Simulation summary

Within PBEsol, the (001) surface of Pd₆Au₅Ag (space group P2/m) (13.7 Å thick film) is found to have an E_vac − E_F of 5.4 eV. Within HSE06, the (010) surface of TaCo₆Al₅ (space group Cmmm) (18.3 Å thick film) (remark: doubtful) is found to have an E_vac − E_F of 4.7 eV. Within HSE06, the (111) surface of Sc₆Ga₂N (space group Fm-3m) (5.0 Å thick film) is found to have an E_vac − E_F of 4.0 eV. Within HSE06, the (11-20) surface of ThCd₂ (space group P6/mmm) (5.0 Å thick film) is found to have an E_vac − E_F of 3.9 eV. Within vdW-DF3-opt1, the (110) surface of MgScRhPd (space group F-43m) (11.2 Å thick film) is found to have an E_vac − E_F of 4.2 eV. Within r2SCAN, the (100) surface of SrAu₂ZnSn (space group I-4m2) (4.4 Å thick film) is found to have an E_vac − E_F of 3.7 eV. Within PBEsol, a film with its surfaces parallel to the (010) planes of MgOsO₄ (approximately 13 Å in thickness, {110}-oriented in the parent tetragonal frame, selenium in place of the outermost oxygen) is found to have an E_vac − E_F of 5.0 eV. Within r2SCAN, the (10-10) surface of Ti₂GaC MAX phase (13.2 Å thick film) is found to have an E_vac − E_F of 3.8 eV. The (110) surface of V2MoPd (space group P4/mmm) (10.8 Å film) was studied in PBEsol, where its E_vac − E_F equals 4.7 eV. Within SOGGA, the (100) surface of PrSn₂ (space group Cmmm) (4.5 Å thick film) is found to have an E_vac − E_F of 3.2 eV. Within PBEsol, the (10-11) surface of La4InGa2 (space group R-3m) (8.9 Å film) is found to have an E_vac − E_F of 3.0 eV. The (010) surface of ZrTiMo₂C₄ (space group C2/m) (6.2 Å thick film) was studied in HSE06, where its E_vac − E_F equals 3.7 eV. The (110) surface of Nb₃Au (space group P4/mmm) (7.1 Å thick film) was studied in HSE06, where its E_vac − E_F equals 4.4 eV. Within HSE06, the (001) surface of PtAg₈ (space group I4/mmm) (4.0 Å thick film) (remark: doubtful) is found to have an E_vac − E_F of 4.5 eV. The (110) surface of Ca₃CuN₂O (space group P4/mmm) (4.9 Å thick film) was studied in r2SCAN+rVV10, where its E_vac − E_F equals 3.3 eV. The (100) surface of V2RhGa (space group I4/mmm) (10.3 Å film) was studied in HSE06, where its E_vac − E_F equals 4.5 eV. Within vdW-DF3-opt2, a substitutional I impurity at the Se site (3-fold site) in a sheet of hafnium triselenide (1 out of 48) is found to have an E_vac − E_F of 5.4 eV. The (010) surface of In₂Al (space group Fddd) (9.7 Å thick film) was studied in PBEsol, where its E_vac − E_F equals 4.0 eV. The (001) surface of Co₃PtNi₂ (space group I4₁/amd) (5.3 Å thick film) was studied in SOGGA, where its E_vac − E_F equals 4.7 eV. Within HSE06, a film with its surfaces parallel to the (100) planes of Ta₅Ga₃ (≈10 Å thick, Ga → In substitution at the outermost Ga sites) is found to have an E_vac − E_F of 4.3 eV. Within HSE06, the (10-10) surface of YbMgSn (space group P-62m) (19.5 Å thick film) is found to have an E_vac − E_F of 3.2 eV. The (100) surface of Ir₃RhIn₄ (space group I4/mmm) (4.6 Å thick film) was studied in r2SCAN, where its E_vac − E_F equals 4.7 eV. Within r2SCAN+rVV10, the (10-10) surface of MnAl5 (space group P-62m) (4.0 Å film) (remark: doubtful) is found to have an E_vac − E_F of 4.1 eV. The (101) surface of Mg₅Pt₃ (space group I4/mcm) (11.7 Å thick film) was studied in PBEsol, where its E_vac − E_F equals 3.7 eV. A film with its surfaces parallel to the (10-10) planes of TiPdIn (≈8 Å thick, In → Ga substitution at the outermost In sites) was studied in optB88-vdW, where its E_vac − E_F equals 5.0 eV. The (110) surface of IrPtSi (space group F-43m) (11.9 Å thick film) was studied in HISS+SOC, where its E_vac − E_F equals 5.2 eV. Within r2SCAN+rVV10, the (010) surface of CoNi (space group Pnma) (7.9 Å thick film) is found to have an E_vac − E_F of 5.1 eV. Within LDA, the (110) surface of Ti₃PN (space group Cmcm) (6.0 Å thick film) is found to have an E_vac − E_F of 3.5 eV. Within rev-vdW-DF2, a substitutional Te impurity at the Se site (next to 1 Nb and 2 Zr) in a sheet of Zr₂NbSe₆ (1 out of 18) is found to have an E_vac − E_F of 5.1 eV. Within PBEsol, the (001) surface of Ta₅Sb₄ (space group I4/m) (7.0 Å thick film) is found to have an E_vac − E_F of 4.5 eV. The (110) surface of TaCo₄Al₅ (space group P4/mmm) (6.0 Å thick film) was studied in PBEsol, where its E_vac − E_F equals 4.7 eV. Within N12, the (110) surface of RhPtNiGa (space group F-43m) (6.3 Å thick film) is found to have an E_vac − E_F of 4.6 eV.